Task: estimate the HSE06 result for a two-dimensional (2D) nanosheet of Ga2SeS.
Answer: ionisation energy 6.5 eV

Q: What does r2SCAN give for a neutral V_Cu center in Pt2CuAl (space group I4/mmm, No. 139) (simulation box of 32 atoms)?
A: The average outward movement of the atoms coordinating the defect site is -0.030 Å and the max. displacement of host atoms is 0.033 Å.

Q: What does HSE06 give for the (010) surface of Sc3RhGaAl2Sn2 (space group Amm2) (12.0 Å film)?
A: The calculated energy gap is 0.0 eV.

Q: What does r2SCAN+rVV10 give for Li substituting for Zr (3-fold site) in hexagonal ZrO (space group P-62m) (1 in 18)?
A: The energy of substitution is 2.7 eV.

Task: estimate the HSE06 result for the (100) surface of Hf2TiGe2 (space group P4/mbm, No. 127) (10.3 Å thick film).
Answer: calculated energy gap 0.0 eV

Q: What does r2SCAN give for Ba2SnBi2 (space group P4/mbm, No. 127)?
A: The enthalpy of formation is -0.8 eV/atom.

Task: estimate the r2SCAN+D3(BJ) result for a two-dimensional (2D) nanosheet of Hf2TiSe6 (space group P-31m, No. 162) (layer number N = 1).
Answer: cleavage energy 0.4 J/m^2

Q: What does r2SCAN+rVV10 give for Pd5AgAu2 (space group Cmmm, No. 65)?
A: The volume is 16 Å3/atom.

Q: What does PBEsol give for N substituting for O in BaSrO2 (space group P-6m2) (1 in 18)?
A: The cell spin magnetic moment is 1 μ_B and the max. atomic spin moment ms is 0.702 μ_B.

Task: estimate the HSE06 result for Y2SSe2 (space group Immm, No. 71).
Answer: calculated minimum direct energy gap 2.405 eV

Task: estimate the PBEsol result for a Se_Te center (site 1 of 2) in Sc5BiTe4 (space group C2/m, No. 12) (substituted fraction x = 1/12).
Answer: electronic density of states near the Fermi level (within about 0.4 eV) 0.633 states/eV per atom

Task: estimate the mBEEF result for a Te_Br center in Tl2PdCl3Br (space group Amm2, No. 38) (substituted fraction x = 1/4) (remark: doubtful: it includes the strain energy of another functional's geometry).
Answer: energy of substitution 1.9 eV